gaseous CuCp(NMe3), name: (cyclopentadienyl)(trimethylamine)copper / G0W0@ωB97X-D3(BJ)//ωB97X-D3(BJ) (remark: not checked against measurements) / ionization energy of occupied level 19, counted from the highest, degenerate levels grouped: 25.7 eV / ionization energy of occupied level 20, counted from the highest, degenerate levels grouped: 29.7 eV
gaseous IrCp(NH3), name: ammine(cyclopentadienyl)iridium / G0W0@ωB97X-D3(BJ)//ωB97X-D3(BJ) (remark: not checked against measurements) / ionization energy of occupied level 19, counted from the highest, degenerate levels grouped: 26.4 eV / ionization energy of occupied level 20, counted from the highest, degenerate levels grouped: 29.2 eV
gaseous NiF(dmamp), name: (1-dimethylamino-2-methyl-2-propoxo)fluoronickel / G0W0@ωB97X-D3(BJ)//ωB97X-D3(BJ) (remark: not checked against measurements) / ionization energy of occupied level 19, counted from the highest, degenerate levels grouped: 13.1 eV / ionization energy of occupied level 20, counted from the highest, degenerate levels grouped: 13.2 eV / ionization energy of occupied level 21, counted from the highest, degenerate levels grouped: 13.2 eV / ionization energy of occupied level 22, counted from the highest, degenerate levels grouped: 13.7 eV / ionization energy of occupied level 23, counted from the highest, degenerate levels grouped: 13.8 eV / ionization energy of occupied level 24, counted from the highest, degenerate levels grouped: 13.9 eV
gaseous Co(CO)2(NO), name: dicarbonyl(nitrosyl)cobalt / G0W0@ωB97X-D3(BJ)//ωB97X-D3(BJ) (remark: not checked against measurements; spin-contaminated) / ionization energy of occupied level 19, counted from the highest, degenerate levels grouped: 19.5 eV / ionization energy of occupied level 20, counted from the highest, degenerate levels grouped: 20.6 eV / ionization energy of occupied level 21, counted from the highest, degenerate levels grouped: 22.3 eV / ionization energy of occupied level 22, counted from the highest, degenerate levels grouped: 34.6 eV / ionization energy of occupied level 23, counted from the highest, degenerate levels grouped: 35.5 eV
gaseous Pt(OH)(acac), name: (acetylacetonato)(hydroxo)platinum / G0W0@ωB97X-D3(BJ)//ωB97X-D3(BJ) (remark: not checked against measurements) / ionization energy of occupied level 19, counted from the highest, degenerate levels grouped: 17.4 eV / ionization energy of occupied level 20, counted from the highest, degenerate levels grouped: 18.6 eV / ionization energy of occupied level 21, counted from the highest, degenerate levels grouped: 19.9 eV / ionization energy of occupied level 22, counted from the highest, degenerate levels grouped: 23.1 eV / ionization energy of occupied level 23, counted from the highest, degenerate levels grouped: 24.4 eV / ionization energy of occupied level 24, counted from the highest, degenerate levels grouped: 25.2 eV
gaseous Rh(Me-amd)(cod), name: (1,5-cyclooctadiene)(N,N'-dimethylacetamidinato)rhodium / G0W0@ωB97X-D3(BJ)//ωB97X-D3(BJ) (remark: not checked against measurements) / ionization energy of occupied level 19, counted from the highest, degenerate levels grouped: 15.4 eV / ionization energy of occupied level 20, counted from the highest, degenerate levels grouped: 15.9 eV / ionization energy of occupied level 21, counted from the highest, degenerate levels grouped: 16.1 eV / ionization energy of occupied level 22, counted from the highest, degenerate levels grouped: 16.9 eV / ionization energy of occupied level 23, counted from the highest, degenerate levels grouped: 17.0 eV / ionization energy of occupied level 24, counted from the highest, degenerate levels grouped: 17.8 eV
gaseous Ru(CO)4(py), name: tetracarbonyl(pyridine)ruthenium / G0W0@ωB97X-D3(BJ)//ωB97X-D3(BJ) (remark: not checked against measurements) / ionization energy of occupied level 19, counted from the highest, degenerate levels grouped: 18.5 eV / ionization energy of occupied level 20, counted from the highest, degenerate levels grouped: 18.8 eV / ionization energy of occupied level 21, counted from the highest, degenerate levels grouped: 21.5 eV / ionization energy of occupied level 22, counted from the highest, degenerate levels grouped: 25.2 eV / ionization energy of occupied level 23, counted from the highest, degenerate levels grouped: 26.2 eV / ionization energy of occupied level 24, counted from the highest, degenerate levels grouped: 30.2 eV
gaseous Si(tBu)F2, name: (tert-butyl)difluorosilicon / G0W0@ωB97X-D3(BJ)//ωB97X-D3(BJ) (remark: not checked against measurements) / ionization energy of occupied level 19, counted from the highest, degenerate levels grouped: 22.7 eV / ionization energy of occupied level 20, counted from the highest, degenerate levels grouped: 25.8 eV / ionization energy of occupied level 21, counted from the highest, degenerate levels grouped: 37.1 eV
gaseous Ta(NMe2)5, name: pentakis(dimethylamido)tantalum (PDMAT) / G0W0@ωB97X-D3(BJ)//ωB97X-D3(BJ) (remark: not checked against measurements) / ionization energy of occupied level 19, counted from the highest, degenerate levels grouped: 22.3 eV / ionization energy of occupied level 20, counted from the highest, degenerate levels grouped: 22.7 eV / ionization energy of occupied level 21, counted from the highest, degenerate levels grouped: 26.6 eV / ionization energy of occupied level 22, counted from the highest, degenerate levels grouped: 27.1 eV
gaseous NiCl2(NCMe), name: (acetonitrile)dichloronickel / G0W0@ωB97X-D3(BJ)//ωB97X-D3(BJ) (remark: not checked against measurements) / ionization energy of occupied level 19, counted from the highest, degenerate levels grouped: 14.3 eV / ionization energy of occupied level 20, counted from the highest, degenerate levels grouped: 14.4 eV / ionization energy of occupied level 21, counted from the highest, degenerate levels grouped: 14.4 eV / ionization energy of occupied level 22, counted from the highest, degenerate levels grouped: 14.7 eV / ionization energy of occupied level 23, counted from the highest, degenerate levels grouped: 14.8 eV / ionization energy of occupied level 24, counted from the highest, degenerate levels grouped: 16.7 eV
gaseous Rh(iPr-amd)(CO)2, name: dicarbonyl(N,N'-diisopropylacetamidinato)rhodium / G0W0@ωB97X-D3(BJ)//ωB97X-D3(BJ) (remark: not checked against measurements) / ionization energy of occupied level 19, counted from the highest, degenerate levels grouped: 15.7 eV / ionization energy of occupied level 20, counted from the highest, degenerate levels grouped: 16.4 eV / ionization energy of occupied level 21, counted from the highest, degenerate levels grouped: 16.8 eV / ionization energy of occupied level 22, counted from the highest, degenerate levels grouped: 17.5 eV / ionization energy of occupied level 23, counted from the highest, degenerate levels grouped: 18.8 eV / ionization energy of occupied level 24, counted from the highest, degenerate levels grouped: 18.8 eV
gaseous Hf(MeCp)2, name: bis(methylcyclopentadienyl)hafnium / G0W0@ωB97X-D3(BJ)//ωB97X-D3(BJ) (remark: not checked against measurements; a ground state's spin is unsure) / ionization energy of occupied level 19, counted from the highest, degenerate levels grouped: 22.2 eV / ionization energy of occupied level 20, counted from the highest, degenerate levels grouped: 23.7 eV / ionization energy of occupied level 21, counted from the highest, degenerate levels grouped: 26.7 eV / ionization energy of occupied level 22, counted from the highest, degenerate levels grouped: 38.0 eV / ionization energy of occupied level 23, counted from the highest, degenerate levels grouped: 38.9 eV
gaseous ZrPhCl3, name: trichloro(phenyl)zirconium / G0W0@ωB97X-D3(BJ)//ωB97X-D3(BJ) (remark: not checked against measurements) / ionization energy of occupied level 19, counted from the highest, degenerate levels grouped: 38.2 eV
gaseous MoBr(CO)4, name: bromotetracarbonylmolybdenum / G0W0@ωB97X-D3(BJ)//ωB97X-D3(BJ) (remark: not checked against measurements) / ionization energy of occupied level 19, counted from the highest, degenerate levels grouped: 19.8 eV / ionization energy of occupied level 20, counted from the highest, degenerate levels grouped: 23.1 eV / ionization energy of occupied level 21, counted from the highest, degenerate levels grouped: 35.1 eV / ionization energy of occupied level 22, counted from the highest, degenerate levels grouped: 35.9 eV
gaseous Hf(NH2)(NMe2)2, name: amidobis(dimethylamido)hafnium / G0W0@ωB97X-D3(BJ)//ωB97X-D3(BJ) (remark: not checked against measurements) / ionization energy of occupied level 19, counted from the highest, degenerate levels grouped: 27.0 eV / ionization energy of occupied level 20, counted from the highest, degenerate levels grouped: 39.0 eV / ionization energy of occupied level 21, counted from the highest, degenerate levels grouped: 39.4 eV
gaseous Zr(CF3)(OMe)3, name: trimethoxo(trifluoromethyl)zirconium / G0W0@ωB97X-D3(BJ)//ωB97X-D3(BJ) (remark: not checked against measurements) / ionization energy of occupied level 19, counted from the highest, degenerate levels grouped: 37.9 eV / ionization energy of occupied level 20, counted from the highest, degenerate levels grouped: 38.5 eV